- decomposition of surface-bound CF₃C(O)₂CC(CF₃)O to surface-bound CF₃C(O)CC(CF₃)O and oxygen adatom on Rh(100): harmonic transition-state theory on RPBE//rev-vdW-DF2 log10 of the forward rate constant in s⁻¹ (200 °C) 11.6, log10 of the forward rate constant in s⁻¹ (300 °C) 12.0, log10 of the forward rate constant in s⁻¹ (400 °C) 12.2, log10 of the backward rate constant in s⁻¹ (300 °C, per site at unit coverages) 3.2
- reaction Ru(CH2CHCHCH2)(PhEt)* → Ru(CH2CHCHCH2)* + PhEt* on Ru(0001), PhEt: ethylbenzene: harmonic transition-state theory on r2SCAN+rVV10//rev-vdW-DF2 (remark: the same calculation in rev-vdW-DF2 missed its lab check on barriers; a bond is so stretched that an adsorbate may be little more than its pieces) log10 of the forward rate constant in s⁻¹ (200 °C) 10.3, log10 of the forward rate constant in s⁻¹ (300 °C) 10.7, log10 of the forward rate constant in s⁻¹ (400 °C) 10.9
- the reaction Al(CH3)3* → Al(CH3)2* + CH3* on Al-terminated θ-CuAl2(001) precovered with 1.1 iPr-amd per nm², 1.83 nm² cell, iPr-amd: N,N'-diisopropylacetamidinate: harmonic transition-state theory on r2SCAN+rVV10//rev-vdW-DF2 (remark: the same calculation in rev-vdW-DF2 missed its lab check on clean surfaces' barriers) log10 of the forward rate constant in s⁻¹ (200 °C) 8.3, log10 of the forward rate constant in s⁻¹ (300 °C) 8.9, log10 of the forward rate constant in s⁻¹ (400 °C) 9.4, log10 of the backward rate constant in s⁻¹ (300 °C, per site at unit coverages) 8.0, log10 of the reaction probability per collision from the gas (300 °C, if the layer doesn't block it) -0.1
- the reaction MoI4* → MoI3* + I* on Si-terminated tetragonal MoSi2(112) precovered with 7.3 H per nm², 1.24 nm² cell: harmonic transition-state theory on optB88-vdW//rev-vdW-DF2 (remark: the same calculation in rev-vdW-DF2 missed its lab check on clean surfaces' barriers; the surface itself rearranges; the layer rearranges into a higher form than its reference, and a lower one may exist; it may split as it lands; may be too fast, as any rise to the separated fragments isn't counted) log10 of the forward rate constant in s⁻¹ (200 °C) 11.7, log10 of the forward rate constant in s⁻¹ (300 °C) 11.8, log10 of the forward rate constant in s⁻¹ (400 °C) 11.9
- the reaction Si2Cl6* → 2 SiCl3* on Si-terminated CoSi2(111) precovered with 1.3 iPr-amd per nm², 1.49 nm² cell, iPr-amd: N,N'-diisopropylacetamidinate: harmonic transition-state theory on RPBE//rev-vdW-DF2 (remark: only an estimate, as no saddle converged; may be too fast, as any rise to the separated fragments isn't counted; the reactant is unbound in this method, so this means little) log10 of the forward rate constant in s⁻¹ (200 °C) -22.7, log10 of the forward rate constant in s⁻¹ (300 °C) -16.4, log10 of the forward rate constant in s⁻¹ (400 °C) -12.0
- HCOOH(ads) → CHOH(ads) + O(ads) on Mo(110) at an O precoverage of 6.2 nm⁻², A = 1.12 nm²: harmonic transition-state theory on rev-vdW-DF2 (remark: this method missed its lab check on clean surfaces' barriers; the barrier may be too high, as the path starts above the reactants' lowest state) log10 of the forward rate constant in s⁻¹ (200 °C) 8.6, log10 of the forward rate constant in s⁻¹ (300 °C) 9.4, log10 of the forward rate constant in s⁻¹ (400 °C) 10.0
- SiH₂Cl₂* → SiH₂Cl* + Cl* step on Si-terminated t-WSi₂(112) at a N(CH₃)₂ precoverage of 4.0 nm⁻², A = 1.24 nm²: harmonic transition-state theory on optB88-vdW//rev-vdW-DF2 (remark: the same calculation in rev-vdW-DF2 missed its lab check on clean surfaces' barriers; the barrier may be too high, as the path starts above the reactants' lowest state) log10 of the forward rate constant in s⁻¹ (200 °C) -0.2, log10 of the forward rate constant in s⁻¹ (300 °C) 1.8, log10 of the forward rate constant in s⁻¹ (400 °C) 3.2, log10 of the backward rate constant in s⁻¹ (300 °C, per site at unit coverages) -3.6, log10 of the reaction probability per collision from the gas (300 °C, if the layer doesn't block it) -10.4
- the reaction vtms* → Si(CH3)2(CHCH2)* + CH3* on Al/Cu-terminated η2-CuAl(001) (axes b < c < a), vtms: vinyltrimethylsilane, SiC5H12: harmonic transition-state theory on rev-vdW-DF2 (remark: this method missed its lab check on barriers) log10 of the forward rate constant in s⁻¹ (200 °C) -3.9, log10 of the forward rate constant in s⁻¹ (300 °C) -1.0, log10 of the forward rate constant in s⁻¹ (400 °C) 1.0, log10 of the backward rate constant in s⁻¹ (300 °C, per site at unit coverages) -2.7, log10 of the reaction probability per collision from the gas (300 °C) -4.7
- the reaction SiH2I2* → SiHI2* + H* on Si-terminated TaSi2(10-12) precovered with 6.5 I per nm², 1.53 nm² cell: harmonic transition-state theory on rev-vdW-DF2 (remark: this method missed its lab check on clean surfaces' barriers; the surface itself rearranges; an adsorbed state may be short-lived; it may split as it lands; the barrier may be far too high, as the path may not begin at the reactant's lowest pose; the search may have missed a lower arrangement of the layer; a lower path, on which other bonds change too, may exist) log10 of the forward rate constant in s⁻¹ (200 °C) -10.9, log10 of the forward rate constant in s⁻¹ (300 °C) -6.8, log10 of the forward rate constant in s⁻¹ (400 °C) -3.9
- the reaction SiI2OC(CH3)(CHC(CH3)(O))* → SiIOC(CH3)(CHC(CH3)(O))* + I* on Ni/Si-terminated NiSi(010) (axes b < a < c): harmonic transition-state theory on rev-vdW-DF2 (remark: this method missed its lab check on barriers; the barrier may be too low, as DFT didn't follow the whole path) log10 of the forward rate constant in s⁻¹ (200 °C) 10.2, log10 of the forward rate constant in s⁻¹ (300 °C) 10.6, log10 of the forward rate constant in s⁻¹ (400 °C) 10.9, log10 of the backward rate constant in s⁻¹ (300 °C, per site at unit coverages) 4.1
- CH₃CH₂OH(ads) → CH₃CHOH(ads) + H(ads) on Me-amd-precovered (2.5 nm⁻²) Ir(111), 1.61 nm² cell, Me-amd: N,N'-dimethylacetamidinate: harmonic transition-state theory on rev-vdW-DF2 (remark: this method missed its lab check on clean surfaces' barriers) log10 of the forward rate constant in s⁻¹ (200 °C) 5.0, log10 of the forward rate constant in s⁻¹ (300 °C) 6.3, log10 of the forward rate constant in s⁻¹ (400 °C) 7.3, log10 of the backward rate constant in s⁻¹ (300 °C, per site at unit coverages) 6.2
- the reaction RuCl4* → RuCl3* + Cl* on Ru/Si-terminated CsCl-type RuSi(110) precovered with 14.4 Si per nm², 0.97 nm² cell: harmonic transition-state theory on r2SCAN+rVV10//rev-vdW-DF2 (remark: the same calculation in rev-vdW-DF2 missed its lab check on clean surfaces' barriers; no saddle was found on the path; may be bound too weakly, as this method favours another spin; further bonds break past the saddle) log10 of the forward rate constant in s⁻¹ (200 °C) -16.0, log10 of the forward rate constant in s⁻¹ (300 °C) -10.6, log10 of the forward rate constant in s⁻¹ (400 °C) -6.8, log10 of the reaction probability per collision from the gas (300 °C) 0.0
- step in which adsorbed CH₂C(O)CHCHCHCH and adsorbed O react to give adsorbed CH₂C(O)CHCHCHC and adsorbed OH on Pt(111): harmonic transition-state theory on r2SCAN+rVV10//rev-vdW-DF2 (remark: the same calculation in rev-vdW-DF2 missed its lab check on barriers) log10 of the forward rate constant in s⁻¹ (200 °C, per site at unit coverages) -1.7, log10 of the forward rate constant in s⁻¹ (300 °C, per site at unit coverages) 0.9, log10 of the forward rate constant in s⁻¹ (400 °C, per site at unit coverages) 2.7, log10 of the backward rate constant in s⁻¹ (300 °C, per site at unit coverages) 0.7
- reaction HF* → F* + H* on Si-terminated MnP-type RhSi(011) (axes b < a < c) precovered with 10.1 F per nm², A = 1.58 nm²: harmonic transition-state theory on optB88-vdW//rev-vdW-DF2 (remark: the same calculation in rev-vdW-DF2 missed its lab check on clean surfaces' barriers; the surface itself rearranges; the layer rearranges into a lower form than its reference; the layer has a lower arrangement that the search missed; counts from the reactant's rearranged layer; the top may be too high, as its layer is in a higher form than the reactant's; may include a further rebuilding of the surface) log10 of the forward rate constant in s⁻¹ (200 °C) 8.7, log10 of the forward rate constant in s⁻¹ (300 °C) 9.4, log10 of the forward rate constant in s⁻¹ (400 °C) 9.8
- CH₂NH₂(ads) → CH₂NH(ads) + H(ads) on RuAl(110) with mixed Al/Ru termination: harmonic transition-state theory on RPBE//rev-vdW-DF2 log10 of the forward rate constant in s⁻¹ (200 °C) 5.6, log10 of the forward rate constant in s⁻¹ (300 °C) 7.0, log10 of the forward rate constant in s⁻¹ (400 °C) 8.0, log10 of the backward rate constant in s⁻¹ (300 °C, per site at unit coverages) 3.6
- loss of one O atom from adsorbed HCO to the surface, forming CH* and O*, on Si-terminated Mo₅Si₃(110): harmonic transition-state theory on RPBE//rev-vdW-DF2 log10 of the forward rate constant in s⁻¹ (200 °C) 6.1, log10 of the forward rate constant in s⁻¹ (300 °C) 7.3, log10 of the forward rate constant in s⁻¹ (400 °C) 8.2, log10 of the backward rate constant in s⁻¹ (300 °C, per site at unit coverages) -5.1